Calculated properties

With DFT (PBE), we obtain for SmMoFe<sub>11</sub> in #44 a cell parameter a of 4.693 Å, a lattice constant b of 8.484 Å and a cell length c of 8.559 Å.
With DFT (PBE), we obtain for wurtzite ZnSe a cell parameter a of 4.050 Å, a cell length c of 6.652 Å, a crystallographic density D<sub>x</sub> of 5.073 g/cm3 and a mean nearest-neighbor separation of 2.483 Å. In the lab, it shows a = 3.98, c = 6.53 Å (wurtzite) and a density of 5.26 g/cm³ (wurtzite, 300 K).
With DFT (PBE), we obtain for NaLuO2 in I41/amd a cell parameter a of 4.532 Å, a crystallographic density D<sub>x</sub> of 7.399 g/cm3, a mean nearest-neighbor separation of 2.237 Å, a d<sub>min</sub>(Lu–first shell) of 2.222 Å and a longest Lu–X distance (X = first-shell neighbor) of 2.284 Å.
With PBE+D3(BJ), we obtain for WMo2S6 in P3m1 a cell parameter a of 3.154 Å, a cell length c of 18.01 Å, a crystallographic density D<sub>x</sub> of 6.081 g/cm3, a mean nearest-neighbor separation of 2.402 Å, a d<sub>min</sub>(W–first shell) of 2.406 Å and a longest W–X distance (X = first-shell neighbor) of 2.407 Å.
Calculations on La<sub>3</sub>Ti<sub>2</sub>N<sub>3</sub>O<sub>4</sub> in #119 with DFT (PBEsol) yield a cell parameter a of 3.902 Å, a cell length c of 20.51 Å, a crystallographic density D<sub>x</sub> of 6.577 g/cm3, a mean nearest-neighbor separation of 2.130 Å, a d<sub>min</sub>(N–first shell) of 1.917 Å and a longest N–X distance (X = first-shell neighbor) of 1.955 Å.
Calculations on HfTiTa2Si8 in Pm (-3.6% biaxial strain in the (001) plane) with r2SCAN meta-GGA yield a cell parameter a of 6.879 Å, a lattice constant b of 3.456 Å, a cell length c of 7.491 Å, a crystallographic density D<sub>x</sub> of 7.787 g/cm3, a mean nearest-neighbor separation of 2.452 Å and a d<sub>min</sub>(Ti–first shell) of 2.506 Å.
Calculations on PdNi5GeSi5 in Pmm2 with DFT (PBEsol) yield a cell parameter a of 3.104 Å, a lattice constant b of 3.262 Å, a cell length c of 14.26 Å, a crystallographic density D<sub>x</sub> of 7.047 g/cm3 and a mean nearest-neighbor separation of 2.318 Å.
With DFT (PBE), we obtain for AlSb in #59 a cell parameter a of 4.051 Å, a lattice constant b of 5.685 Å, a cell length c of 4.136 Å, a crystallographic density D<sub>x</sub> of 5.187 g/cm3 and a mean nearest-neighbor separation of 2.873 Å. Measurements on AlSb (F-43m) find a density of 4.2176 g/cm³ (289 K, specific gravity 16/4 C).